Computed values

Within optB88-vdW//r²SCAN+rVV10, the reaction [C2H6N]* + MoO2Cl2 → Cl* + [C2H6N]MoO2Cl at a full inhibitor layer of (dimethylamino)trimethylsilane (bound by SiMe3(NMe2) → SiC3H9* + C2H6N*; 0.7 per nm²) on dried a-SiO2 with strained, exposed Si sites and 1.4 free OH/nm² (surface cell area 1.45 nm²) (remark: not checked against measurements; one patch of a glass that a learned potential made; the slab has a lower form) is found to have an apparent activation energy relative to the separated reactants of 1.07 eV, an activation energy from the adsorbed state of 2.07 eV, a reaction energy before product desorption, relative to the separated reactants of -0.84 eV and an overall reaction energy, separated reactants to separated products of 0.10 eV.